With r²SCAN, we obtain for the platinum gold boride Pt3AuB (R-3m, No. 166) an energy of formation of -0.2 eV per atom. With r²SCAN, we obtain for the rubidium rhodium iridium selenide Rb3Rh2IrSe6 (C2/m, No. 12) an energy of formation of -0.8 eV per atom. With r²SCAN, we obtain for the V-Ir-Al compound VIrAl2 (P4/mmm, No. 123) an energy of formation of -0.6 eV per atom. Calculations on Mg5Zr4 (I4/mmm) with r²SCAN yield an energy of formation of 0.0 eV per atom. With r²SCAN, we obtain for the Ag-Au-Sn compound Ag2Au3Sn2 (C2/m, No. 12) an energy of formation of 0.0 eV per atom. Calculations on the palladium indium telluride PdInTe (F-43m, No. 216) with r²SCAN yield an energy of formation of -0.4 eV per atom. Calculations on Ag2CuHgF6 (P21/c) with r2SCAN+U yield an energy of formation of -1.5 eV per atom. Calculations on C9H9N3O6RbS2V (P-1, No. 2) with r2SCAN+rVV10 yield an energy of formation of -0.5 eV per atom. With r²SCAN, we obtain for BaMgPt (Pnma) an energy of formation of -0.7 eV per atom. With r²SCAN, we obtain for CoIn3 (P42/mnm) an energy of formation of 0.0 eV per atom. Calculations on CuTaO3F (P-1, No. 2) with r²SCAN yield an energy of formation of -2.4 eV per atom. With r²SCAN, we obtain for Ca2Ag4In5 (Immm) an energy of formation of -0.3 eV per atom. With r2SCAN+rVV10, we obtain for ordered Cs0.5Rb0.5I (P4/mmm, No. 123) an energy of formation of -1.8 eV per atom. Calculations on La2Ir4BiSb3 (P-4m2) with r²SCAN yield an energy of formation of -0.6 eV per atom. Calculations on Sr2MgNi3Sn4 (P-4m2) with r²SCAN yield an energy of formation of -0.4 eV per atom. With r²SCAN, we obtain for the Ca-Ni compound Ca2Ni (Cmcm, No. 63) an energy of formation of 0.0 eV per atom. Calculations on the Ti-Ta compound TiTa5 (P21/m, No. 11) with r²SCAN yield an energy of formation of 0.0 eV per atom. Calculations on Y3MgIr2PdZn2 (Amm2, No. 38) with r²SCAN yield an energy of formation of -0.7 eV per atom. With r2SCAN+rVV10, we obtain for Sr5Cd2Sb5F (Cmcm, No. 63) an energy of formation of -1.4 eV per atom. Calculations on Sc4SeS4 (C2/m, No. 12) with r²SCAN yield an energy of formation of -2.1 eV per atom. Calculations on K2PdBr6 (Fm-3m) with r2SCAN+rVV10 yield an energy of formation of -1.1 eV per atom. With r2SCAN+U, we obtain for the bismuth manganese iridium oxide Bi2MnIrO8 (Cmmm, No. 65) an energy of formation of -1.2 eV per atom. Calculations on C16H20AuN4NaO4S6 (P-1, No. 2) with r2SCAN+rVV10 yield an energy of formation of -0.2 eV per atom. Calculations on BaSrZrNbO6 (F-43m, No. 216) with r²SCAN yield an energy of formation of -3.3 eV per atom.